First-principles data

Within hybrid DFT (HSE06), Ti2LiNa3O6 in #12 is found to have a computed energy gap of 4.8 eV.
Within r2SCAN+rVV10 shifted to the HSE06 gap, CuGdBaTe2Se in #63 is found to have a computed absorption onset relative to the band gap of 0.51 eV, a photon energy at which the direct absorption coefficient reaches 10 μm⁻¹ of 2.71 eV, a coefficient of direct absorption for 589 nm light of 3.2 per μm and an ideal solar cell efficiency for a 0.5 μm thick absorber with direct absorption only of 17.4 %.
Within r2SCAN with spin–orbit coupling, C10H6N6O3 in #2 is found to have a valence-band spin-splitting energy of 0.00 meV, a k-linear spin-splitting coefficient of the valence band of 0.00 eV Å, a spin-orbit-induced spin splitting in the conduction band of 0.00 meV and a CB spin-splitting coefficient α of 0.00 eV Å.
Sn2In2LaBa in #164 was studied in DFT (r2SCAN), where its ωp equals 3.23 eV, its Fermi velocity vF (rms) equals 5.97 ×10⁵ m/s, its ρλ equals 29.1 ×10⁻¹⁶ Ω m², its minimum plasma frequency equals 3.09 eV, its largest principal plasma frequency equals 3.49 eV and its ρλ along the most favorable axis equals 26.0 ×10⁻¹⁶ Ω m².
Ti3Nb3Sb2 in R32 was studied in DFT (r2SCAN), where its ΔHf equals -0.4 eV atom⁻¹.
Within DFT (r2SCAN), ordered Mg0.5Zn2.5Zr2 in #123 is found to have an average Bader volume of Mg of 6.4 Å3, an average Bader volume of Zr of 16.9 Å3 and an average Bader volume of Zn of 21.6 Å3.
LaCa5Te6 in #12 was studied in r2SCAN+rVV10, where its ρλ along the worst axis equals 47.5 ×10⁻¹⁶ Ω m².
Within DFT (r2SCAN), GaAg2Sr in #194 is found to have a ΔHf of -0.3 eV atom⁻¹.